- LaNi2B2C (space group I4/mmm): DFT-PBEsol average volume per atom 11.4 A^3/atom